{"compound": "Ta₂W₃Ni", "space_group": "C2", "system": "P = 8 GPa", "method": "r2SCAN+SOC", "near-Fermi-level density of states (DOS, window half-width ≈ 0.2 eV) [states/eV per atom]": 0.881}
{"compound": "Ta₄N₃", "space_group": "I4/mmm", "method": "r2SCAN", "near-Fermi-level density of states (DOS, window half-width ≈ 0.2 eV) [states/eV per atom]": 0.268}
{"compound": "Ta₄Nb₃", "space_group": "I4/mmm", "method": "r2SCAN", "near-Fermi-level density of states (DOS, window half-width ≈ 0.2 eV) [states/eV per atom]": 1.393}
{"compound": "LaCr₂Si₂", "space_group": "I4/mmm", "system": "+0.8% axial strain in the [110] direction", "method": "r2SCAN", "near-Fermi-level density of states (DOS, window half-width ≈ 0.2 eV) [states/eV per atom]": 0.457, "largest local magnetic moment (spin contribution) [μ_B]": 3.473, "E_strained − E_unstrained [meV/atom]": 0.574, "σ (uniaxial, tension positive) [GPa]": 1.212}
{"compound": "ZrAgSn", "space_group": "I4/mmm", "method": "OFR2", "near-Fermi-level density of states (DOS, window half-width ≈ 0.2 eV) [states/eV per atom]": 0.320}
{"compound": "BaMgCu", "space_group": "P4/nmm", "method": "MS2", "near-Fermi-level density of states (DOS, window half-width ≈ 0.2 eV) [states/eV per atom]": 0.771}
{"compound": "Y₄Sb₃S", "space_group": "Pmm2", "system": "biaxially strained by +1.5% in the (100) plane, cell otherwise fixed", "method": "PBEsol", "near-Fermi-level density of states (DOS, window half-width ≈ 0.2 eV) [states/eV per atom]": 0.371, "E_strained − E_unstrained [meV/atom]": 6.133, "mean in-plane stress (negative in compression) [GPa]": 2.357}
{"compound": "LuInAl2O6", "space_group": "P4/mmm", "method": "PBEsol", "near-Fermi-level density of states (DOS, window half-width ≈ 0.2 eV) [states/eV per atom]": 0.099}
{"compound": "YUBi₂", "space_group": "P4/mmm", "method": "r2SCAN", "near-Fermi-level density of states (DOS, window half-width ≈ 0.2 eV) [states/eV per atom]": 0.522, "mean magnitude of the group velocity on the Fermi surface [10⁵ m/s]": 1.683, "spin polarisation near the Fermi level [%]": 81.50, "largest local magnetic moment (spin contribution) [μ_B]": 2.718}
{"compound": "RuGa₂Al₆", "space_group": "P6̄2m", "method": "WC", "near-Fermi-level density of states (DOS, window half-width ≈ 0.2 eV) [states/eV per atom]": 0.276}
{"compound": "ScAg5As", "space_group": "P4/mmm", "system": "+2% biaxial strain in the (001) plane", "method": "HSE06", "near-Fermi-level density of states (DOS, window half-width ≈ 0.2 eV) [states/eV per atom]": 0.354, "E_strained − E_unstrained [meV/atom]": 3.695, "mean in-plane stress (negative in compression) [GPa]": 1.331}
{"compound": "MoWCo₄Ni₂", "space_group": "Cmmm", "method": "WC", "near-Fermi-level density of states (DOS, window half-width ≈ 0.2 eV) [states/eV per atom]": 1.206}
{"compound": "Y₂InGa₂P₅", "space_group": "I4mm", "method": "r2SCAN", "near-Fermi-level density of states (DOS, window half-width ≈ 0.2 eV) [states/eV per atom]": 0.309}
{"compound": "WMo₂Ru₃", "space_group": "P6̄m2", "method": "r2SCAN", "near-Fermi-level density of states (DOS, window half-width ≈ 0.2 eV) [states/eV per atom]": 0.835}
{"compound": "Rh₂Co", "space_group": "C2/m", "method": "vdW-DF2", "near-Fermi-level density of states (DOS, window half-width ≈ 0.2 eV) [states/eV per atom]": 1.537, "spin polarisation near the Fermi level [%]": 12.34, "largest local magnetic moment (spin contribution) [μ_B]": 1.551}
{"compound": "Cs₂KVBr₆", "space_group": "Fm3̄m", "method": "r2SCAN", "remark": "doubtful: the average over energy may be far from the value at the Fermi level itself, and can even change the other way", "near-Fermi-level density of states (DOS, window half-width ≈ 0.2 eV) [states/eV per atom]": 0.782}